Calculated properties

An O atom (neighbours Ga at 1.81 Å (which has 4 O), Zn at 1.88 Å (4 O), Zn at 2.05 Å (4 O); 2.63 Å from the defect) at an O vacancy (charge +2; the missing O was bonded to 2 In and 1 Ga; nearest metals In at 2.3 Å, Ga at 2.7 Å, In at 2.8 Å, Ga at 3.1 Å and Ga at 3.3 Å) in a-In–Ga–Zn–O with cation ratio In:Ga:Zn = 1:4:1 (spectral broadening 1 eV, measured ZnO peak used as the energy calibration standard) was studied in LAK with a full core hole on r2SCAN geometries (remark: such values missed their lab check; a learned potential made the glass), where its onset of the O K-edge absorption (where the cross-section reaches 0.25 Mb) equals 531.47 eV, its centroid of the O K-edge absorption (over 528 to 548 eV) equals 538.48 eV, its peak energy of the O K-edge absorption (1st of 4 peaks) equals 534.4 eV, its peak energy of the O K-edge absorption (2nd of 4 peaks) equals 537.4 eV, its peak energy of the O K-edge absorption (3rd of 4 peaks) equals 544.1 eV and its peak energy of the O K-edge absorption (4th of 4 peaks) equals 546.2 eV. Silver substituting for silicon (AgSi) in zinc blende Si0.5Ge0.5 (chemically ordered alloy, total spin moment of 2 μ_B in the -1 charge state and 1 μ_B in the -2 charge state) was studied in HISS (remark: the spin is unsure; such values missed their lab check), where its relaxation energy (charge -1, from the geometry of charge -2) equals 0.12 eV, its Huang Rhys factor (charge -1, from the geometry of charge -2) equals 8.0, its effective phonon energy (charge -1, along the -1/-2 configuration coordinate) equals 16 meV, its relaxation energy (charge -2, from the geometry of charge -1) equals 0.13 eV, its Huang Rhys factor (charge -2, from the geometry of charge -1) equals 7.9 and its effective phonon energy (charge -2, along the -1/-2 configuration coordinate) equals 16 meV. an additional He atom in a-Ti42Si8N50 (in one cell, at the highest saddle of the easiest endless path, with nearby atoms Ti 1.96, N 2.17, N 2.25 Å away) was studied in r2SCAN (remark: a learned potential made the glass; no mode is imaginary here, as the unstable one also moves the host), where its vibrational frequency of He in the fixed host (lowest of three modes) equals 490 cm⁻¹, its vibrational frequency of He in the fixed host (middle of three modes) equals 552 cm⁻¹ and its vibrational frequency of He in the fixed host (highest of three modes) equals 621 cm⁻¹. Within HSE06//r2SCAN+rVV10, initially bare rutile-phase TiO2(110) with O replaced by Br (2 Br per O) at an areal density of 5.2 O nm⁻² (periodic surface cell, 1.15 nm² in area) (remark: a rebuilt layer, which a real surface needn't reach; sensitive to the slab's thickness) is found to have a highest occupied level of the slab's upper half (relative to vacuum) of -7.95 eV and a lowest unoccupied level of the slab's upper half (relative to vacuum) of -5.55 eV.